DFT results

Within PBEsol, a film with its surfaces parallel to the (11$\bar{2}$0) planes of Ba4 Ca1 Te5 (parent-cubic {110} orientation, with a thickness of about 10 Å) is found to have an a-axis lattice constant of 8.340 Å, a cell length b of 19.89 Å, an average nearest-neighbour interatomic distance of 3.261 Å and a height difference Δz between the highest and lowest atoms of 7.417 Å.